Crystal  System  Method  Remark  Binding energy (positive if bound) relative to interstitial H 7.1 Å into the Si (Fermi level at the VBM of Si) [eV]  Binding energy (positive if bound) relative to interstitial H 7.1 Å into the Si (Fermi level at mid-gap of Si) [eV]  Binding energy (positive if bound) relative to interstitial H 7.1 Å into the Si (Fermi level at the CBM of Si) [eV]
Si-site P complexed with H in the vicinity of the Si(001)–SiO<sub>2</sub> interface  Si side of interface 1, d = 3.7 Å  HSE  one site in one model; not checked against measurements  -0.19  0.52  0.98